Within DFT (r2SCAN), the point defect Vac_Mg⁰ (site 1 of 3) in Cd3Mg3S5Se in Pm, #6 (24 atoms per supercell, pure elements as reference) is found to have a formation energy E_f of 6.0 eV.
The point defect Ta_Nb⁰ in WNb2TaS8 in Imm2, #44 (24 atoms per supercell, pure elements as reference) was studied in PET-OMAD-S (machine-learned potential) (remark: doubtful: it includes the strain energy of another functional's geometry), where its formation energy E_f equals 0.0 eV.
The point defect H_i⁰ in Ti2TaHfSe8 in Cm, #8 (36 atoms per supercell, pure elements as reference) was studied in HSE06+D3(BJ) (remark: doubtful: it includes the strain energy of another functional's geometry), where its formation energy E_f equals 1.0 eV.
The point defect Ni_Pd⁰ (next to 4 Fe, 3 Ni, 3 Pd and 2 Pt) in Ni5Pd3PtFe3 in Pm, #6 (24 atoms per supercell, pure elements as reference) was studied in DFT (LDA) (remark: doubtful: it includes the strain energy of another functional's geometry), where its formation energy E_f equals 0.4 eV.
Within DFT (r2SCAN), the point defect Au_Pd⁰ (4-fold site) in AuPd3La2As4 in P-4m2, #115 (30 atoms per supercell, pure elements as reference) is found to have a formation energy E_f of 0.8 eV.
The point defect Vac_Sn⁰ (8-fold site) in Sn4Hf5 in P63/mcm, #193 (supercell size: 36 atoms, chemical potential limit: Hf-rich) was studied in PET-OMAD-S (machine-learned potential), where its formation energy E_f equals -0.2 eV.
The point defect Te_i⁰ in Hf4Se5Te3 in Pm, #6 (24 atoms per supercell, pure elements as reference) was studied in PET-OMat-S+D3(BJ) (machine-learned potential), where its formation energy E_f equals 3.0 eV.
The point defect Vac_Al⁰ (next to 1 As and 3 Sb) in Al3InAsSb3 in Amm2, #38 (32 atoms per supercell, pure elements as reference) was studied in DFT (LDA) (remark: doubtful: it includes the strain energy of another functional's geometry), where its formation energy E_f equals 3.0 eV.
Within MACE-MPA-0 (machine-learned potential), the point defect H_i⁰ in NiRh in I41/amd, #141 (supercell size: 36 atoms, chemical potential limit: Rh-rich) is found to have a formation energy E_f of 0.0 eV.
The point defect S_Te⁰ (site 2 of 3) in Bi4S3Te3 in Cm, #8 (30 atoms per supercell, pure elements as reference) was studied in PET-OMat-S+D3(BJ) (machine-learned potential), where its formation energy E_f equals -0.3 eV.
Within DFT (r2SCAN), the point defect Vac_Ru⁰ (site 1 of 2) in PdRu4Ti5 in P4/mmm, #123 (40 atoms per supercell, pure elements as reference) is found to have a formation energy E_f of 2.9 eV.
Within optB88-vdW, a neutral Se vacancy (next to 3 In and 1 Sn) in SnGeIn4Se8 in R3m (28-atom cell, from the pure elements) (remark: doubtful: it includes the strain energy of another functional's geometry) is found to have a formation energy E_f of 0.2 eV.